DFT results

Q: What does DFT (r2SCAN) give for aluminum substituting for silicon in sinoite (disilicon dinitride oxide) (charge -1, atom: O with 1 Si at 1.58 Å and 1 Al at 1.72 Å, 1.7 Å from the defect)?
A: The ground-state q_Bader(O) is -1.63 e and the Δq_Bader(O) relative to the pristine bulk is 0.01 e.